Simulation summary

| Formula | Case | Theory | Shortest nonbonded H···Ga distance between adsorbate H and surface Ga [Å] | Largest C-H bond length change upon adsorption [Å] | Largest change in C–C bond distance upon adsorption [Å] |
|---|---|---|---|---|---|
| clean GaAs(110) with adsorbed C₂H₆ | non-dissociative adsorption, θ = 0.74 nm⁻² | r2SCAN+rVV10 | 2.52 | 0.009 | -0.002 |